L21 TaCo2Al, -2.25% uniaxial strain along [110], other dimensions held
functional: SevenNet-0 (machine-learned potential)
lowest optical phonon at the zone centre (negative if imaginary): 78.47 cm⁻¹

Rb2MgCl2Br2 [I4/mmm]
functional: r2SCAN
lowest optical phonon at the zone centre (negative if imaginary): 49.91 cm⁻¹
mean electronic relative permittivity: 2.657
long-wavelength refractive index (mean over directions): 1.630
birefringence (extraordinary less ordinary index): 0.006

Mn2CoAl [F-43m]
functional: PBEsol
remark: doubtful
lowest optical phonon at the zone centre (negative if imaginary): 258.0 cm⁻¹

Ba2SH2 [P-3m1], at 3 GPa
functional: PBEsol
lowest optical phonon at the zone centre (negative if imaginary): 78.83 cm⁻¹
mean electronic relative permittivity: 4.597
long-wavelength refractive index (mean over directions): 2.144
birefringence (extraordinary less ordinary index): 0.015

Ga2AlAs2Sb5 [R3m]
functional: r2SCAN
lowest optical phonon at the zone centre (negative if imaginary): 36.38 cm⁻¹

InGaNBi [Pmn21], on the lattice of InGaNSb
functional: PET-OMat-S (machine-learned potential)
lowest optical phonon at the zone centre (negative if imaginary): 33.36 cm⁻¹

ThOsH6 [R-3m]
functional: r2SCAN
lowest optical phonon at the zone centre (negative if imaginary): 62.56 cm⁻¹
mean electronic relative permittivity: 8.197
long-wavelength refractive index (mean over directions): 2.863
birefringence (extraordinary less ordinary index): 0.091

Cd3InAlS6 [R3m]
functional: rVV10
lowest optical phonon at the zone centre (negative if imaginary): 23.70 cm⁻¹

Ru2CuAl3 [P4/mmm]
functional: PET-OMat-S (machine-learned potential)
lowest optical phonon at the zone centre (negative if imaginary): 114.1 cm⁻¹

GaAl3P3Sb [Pmm2]
functional: r²SCAN+D4
lowest optical phonon at the zone centre (negative if imaginary): 71.84 cm⁻¹

SrAgBi [P-6m2]
functional: r2SCAN
lowest optical phonon at the zone centre (negative if imaginary): 32.58 cm⁻¹

Fr2AsOCl4F [I4mm], -2.4% uniaxial strain along [001]
functional: PET-MAD-S 1.6 (machine-learned potential)
lowest optical phonon at the zone centre (negative if imaginary): -40.21 cm⁻¹

EuCa2Zn2 [Cmmm]
functional: MACE-MPA-0 (machine-learned potential)
lowest optical phonon at the zone centre (negative if imaginary): 57.61 cm⁻¹

PbZn3Se2Te2 [Cm]
functional: HSE06
lowest optical phonon at the zone centre (negative if imaginary): 29.43 cm⁻¹

Y2S2Se [Immm], +6.75% shear strain between [010] and [100]
functional: PET-OMAD-S (machine-learned potential)
lowest optical phonon at the zone centre (negative if imaginary): 61.22 cm⁻¹

rock-salt NbC [Fm-3m], +2.25% uniaxial strain along [111], other dimensions held
functional: HSE06
lowest optical phonon at the zone centre (negative if imaginary): 518.8 cm⁻¹

W2CSe2 [R-3m]
functional: r²SCAN+D3(BJ)
lowest optical phonon at the zone centre (negative if imaginary): 107.5 cm⁻¹

LaCuS2 [P3m1]
functional: HSE06
lowest optical phonon at the zone centre (negative if imaginary): 43.99 cm⁻¹

RhAlBr6 [C2]
functional: HSE06+D3
lowest optical phonon at the zone centre (negative if imaginary): 73.80 cm⁻¹

BaIrAsO6 [P312]
functional: SOGGA
lowest optical phonon at the zone centre (negative if imaginary): 87.92 cm⁻¹

Zn2CdHgS3Se [Amm2], +0.75% biaxial strain in the (100) plane
functional: r2SCAN
lowest optical phonon at the zone centre (negative if imaginary): 28.05 cm⁻¹

CaCuF6 [R-3]
functional: SevenNet-l3i5 (machine-learned potential)
lowest optical phonon at the zone centre (negative if imaginary): 96.28 cm⁻¹

Ba2CuO3 [Immm], +1% uniaxial strain along [001]
functional: HSE03
lowest optical phonon at the zone centre (negative if imaginary): 86.53 cm⁻¹

InBiCl6 [P312]
functional: vdW-DF
lowest optical phonon at the zone centre (negative if imaginary): 31.00 cm⁻¹